With an optimally tuned hybrid (PBE-based), we obtain for O8 Rb1 S2 Sc1 in P-3, no. 147 a tuned SR EXX fraction of 40.7 % and a spread of the WF selected for tuning of 3.08 Å².

Calculations on GaAl(BO3)2 in R-3 with an optimally tuned hybrid (PBE-based) yield a tuned SR EXX fraction of 32.5 % and a spread of the WF selected for tuning of 0.85 Å².

Calculations on Ca2 Li2 O4 Sr1 in R-3m, no. 166 with an optimally tuned hybrid (PBE-based) yield a tuned SR EXX fraction of 27.3 % and a spread of the WF selected for tuning of 1.26 Å².

Calculations on Li2SrTiO4 in I-42m with an optimally tuned hybrid (PBE-based) yield a tuned SR EXX fraction of 26.3 % and a spread of the WF selected for tuning of 1.23 Å².

Calculations on chalcopyrite CuAlS2 with an optimally tuned hybrid (PBE-based) yield a tuned SR EXX fraction of 26.0 % and a spread of the WF selected for tuning of 2.83 Å².

Calculations on F7 In1 Te1 in P21, no. 4 with an optimally tuned hybrid (PBE-based) yield a tuned SR EXX fraction of 40.4 % and a spread of the WF selected for tuning of 0.64 Å².

Calculations on O7 S1 Te2 in Pmn21, no. 31 with an optimally tuned hybrid (PBE-based) yield a tuned SR EXX fraction of 23.3 % and a spread of the WF selected for tuning of 0.95 Å².

With an optimally tuned hybrid (PBE-based), we obtain for Ba1 F6 Pb2 in P-6, no. 174 a tuned SR EXX fraction of 37.2 % and a spread of the WF selected for tuning of 1.13 Å².

Calculations on O4 Pa1 Y1 in R-3m, no. 166 with an optimally tuned hybrid (PBE-based) yield a tuned SR EXX fraction of 23.9 % and a spread of the WF selected for tuning of 1.45 Å².

With an optimally tuned hybrid (PBE-based), we obtain for ordered Cs0.5Li1.5Te in P4/nmm, no. 129 a tuned SR EXX fraction of 44.9 % and a spread of the WF selected for tuning of 3.34 Å².

With an optimally tuned hybrid (PBE-based), we obtain for Ba1 F8 Pb3 in Pm, no. 6 a tuned SR EXX fraction of 36.9 % and a spread of the WF selected for tuning of 1.35 Å².

With an optimally tuned hybrid (PBE-based), we obtain for LaScSe3 in Pnma a tuned SR EXX fraction of 32.2 % and a spread of the WF selected for tuning of 2.68 Å².

Calculations on F6 K1 Ta1 in Fm-3m, no. 225 with an optimally tuned hybrid (PBE-based) yield a tuned SR EXX fraction of 46.3 % and a spread of the WF selected for tuning of 2.40 Å².

Calculations on defect chalcopyrite CdGa2S4 in I-4, no. 82 with an optimally tuned hybrid (PBE-based) yield a tuned SR EXX fraction of 29.0 % and a spread of the WF selected for tuning of 2.61 Å².

Calculations on demicheleite-(I) (BiSI) with an optimally tuned hybrid (PBE-based) yield a tuned SR EXX fraction of 34.0 % and a spread of the WF selected for tuning of 2.96 Å².

Calculations on Cs1 S2 Sc1 in I-42d, no. 122 with an optimally tuned hybrid (PBE-based) yield a tuned SR EXX fraction of 33.4 % and a spread of the WF selected for tuning of 2.36 Å².